DFT results

PrFe4P12 in Im-3, cubic
functional: revTPSS
B_0: 167 GPa